Simulation summary

Calculations on a gadolinium atom occupying a carbon lattice site (GdC) in 3C-SiC (q = +3, Gd relaxed off-site, no electron–phonon scattering) with PBEsol (partly with r2SCAN force constants) + T-matrix and Boltzmann transport (remark: the same calculation in r2SCAN missed its lab check on dopants that give free carriers; the defect's scattering is probably a little low; may not be converged in the phonon mesh; from a small supercell, whose images affect the defect strongly) yield a defect concentration for a 10% reduction in lattice thermal conductivity at 300 K of 1.3e+18 cm^-3 and a defect concentration for a 50% reduction in lattice thermal conductivity at 300 K of 2e+19 cm^-3.